At the r²SCAN level, TiGdRbO$_4$ (#113) shows a density of 5.87 g/cm³, an energy above competing phases of 0 meV/atom and a cohesive energy of 6.19 eV/atom.

According to r²SCAN+rVV10, PbO (Aem2) has a density of 9.91 g/cm³, an energy above competing phases of 36 meV/atom and a cohesive energy of 4.21 eV/atom. When PbO (phase not stated) is measured, the density is 9.53 g/cm³ and the cohesive energy is 662 kJ/mol (heats of formation).

At the r²SCAN level, Pd$_3$CaO$_4$ (#223) shows a density of 7.35 g/cm³, an energy above competing phases of -103 meV/atom and a cohesive energy of 4.56 eV/atom.

According to r²SCAN, Pd2Sn (Pnma) has a density of 10.92 g/cm³, an energy above competing phases of -12 meV/atom, a cohesive energy of 4.35 eV/atom and a states at Fermi level of 0.36 per eV per atom. Measurements on Pd2Sn (Pnma) find a density of 11.08 g/cm³ (paolovite, calculated from cell, X-ray).

At the r²SCAN+D4 level, W$_2$V$_2$O$_{11}$ (#166) shows a density of 5.13 g/cm³ and an energy above competing phases of 50 meV/atom.

At the r²SCAN level, zirconia (#137) shows a density of 6.03 g/cm³, an energy above competing phases of 27 meV/atom and a cohesive energy of 7.51 eV/atom. As measured, ZrO2 (P42/nmc) has a density of 6.1 g/cm³ (tetragonal). As measured, ZrO2 (monoclinic, P21/c) has a cohesive energy of 7.63 eV per atom (atomization enthalpy at 298 K, thermochemical cycle).

According to r²SCAN, CaGa4Ge2 (C2) (no spin) has a density of 5.38 g/cm³, a cohesive energy of 3.25 eV/atom and a states at Fermi level of 0.125 per eV per atom.

At the r²SCAN level, Ti$_5$Fe$_2$MgLi$_2$N$_{10}$ (#8) shows a density of 4.65 g/cm³, an energy above competing phases of 80 meV/atom, a cohesive energy of 5.51 eV/atom and a states at Fermi level of 0.04 per eV per atom.

At the r²SCAN level, Nb2VRe (P4/mmm) (no spin) shows a density of 11.03 g/cm³, a cohesive energy of 6.42 eV/atom and a states at Fermi level of 0.837 per eV per atom.

At the r²SCAN+rVV10 level, MgCaTe$_2$ (#166) shows a density of 4.59 g/cm³ and a cohesive energy of 3.70 eV/atom.

According to r²SCAN+U, MgMnO4Zn (#91) has a density of 4.87 g/cm³ and an energy above competing phases of -35 meV/atom.

At the r²SCAN level, AlGa$_2$Hf (#164) shows a density of 8.56 g/cm³, an energy above competing phases of 64 meV/atom, a cohesive energy of 4.29 eV/atom and a states at Fermi level of 0.37 per eV per atom.